Computed values

cubic HfNbCr₄ in F4̄3m, +1.5% (110) biaxial strain / GGA-PBEsol (remark: without LO-TO splitting) / highest-frequency Γ mode without LO–TO splitting: 385 cm^-1
MgCd3SeTe3 in P3m1, +1.5% uniaxial strain along [11-20], other dimensions held / r²SCAN / minimum optical phonon frequency ω_min at the Γ point (imaginary modes negative): 25.36 cm^-1